Computed values

* tetragonal Ca₄LaMg₅ (P4/mmm, no. 123): r2SCAN mean Bader charge (Ca) 1.20 e, mean Bader charge (La) 0.66 e, mean Bader charge (Mg) -1.09 e
* cubic Cs₂LiLaF₆ (Fm3̄m, no. 225): HSE06 computed band gap 9.19 eV
* rhombohedral Ca₃Y₃ScS₈ (R3̄m, no. 166): r2SCAN resistivity times mean free path along worst axis 30.0 ×10⁻¹⁶ Ω m²
* orthorhombic AgGaTeSe (I2₁2₁2₁, no. 24): HSE06 computed least direct gap 1.33 eV, computed band gap with spin-orbit coupling 1.15 eV, computed least direct gap with spin-orbit coupling 1.15 eV
* orthorhombic LaSc₂NiRh₂Sn₃ (Amm2, no. 38): r2SCAN reflectance (450 nm) 52 %, reflectance (550 nm) 51 %, reflectance (633 nm) 53 %, reflectance (650 nm) 53 %
* hexagonal La₂Ni₂GeSi (P6̄m2, no. 187): r2SCAN mean Bader charge (La) 1.51 e, mean Bader charge (Ni) -0.68 e, mean Bader charge (Ge) -0.87 e, mean Bader charge (Si) -0.79 e
* triclinic KZrCl₁₄ (P1, no. 1): r²SCAN+rVV10 mean Bader charge (K) 0.88 e, mean Bader charge (Zr) 2.43 e, mean Bader charge (Cl) -0.24 e
* monoclinic Ta₅Rh (C2/m, no. 12): r2SCAN interband ε2 (0.5 eV) 76, interband ε2 (0.75 eV) 53, interband ε2 (1 eV) 46, interband ε2 (1.25 eV) 44, interband ε2 (1.5 eV) 38, interband ε2 (2 eV) 29
* Y3Zn2Ge4 (C2/m): r2SCAN electrons per atom (filled shells, Y 4d) 2.2, band centre from the Fermi level (filled shells, Y 4d) -2.66 eV, electrons per atom (filled shells, Zn 3d) 9.9, band centre from the Fermi level (filled shells, Zn 3d) -7.94 eV, electrons per atom (filled shells, Ge 4s) 1.4, band centre from the Fermi level (filled shells, Ge 4s) -9.07 eV
* hexagonal SrNb₄O₁₁ (P6₃22, no. 182): r²SCAN shifted to the HSE06 gap refractive index at long wavelengths 2.24, electronic permittivity 5.02, refractive index at 589 nm 2.32, birefringence at long wavelengths 0.078, birefringence at 589 nm 0.088, Abbe number 20
* orthorhombic MnAlSi (Pnma, no. 62): r2SCAN elastic constant (C44) 212 GPa, elastic constant (C55) 208 GPa, elastic constant (C66) 176 GPa
* Hf5Fe4Zn (P4/mmm): r2SCAN elastic constant (C11) 253 GPa, elastic constant (C12) 84.0 GPa, elastic constant (C13) 87.3 GPa, elastic constant (C33) 245 GPa, elastic constant (C44) 63.3 GPa, elastic constant (C66) 66.8 GPa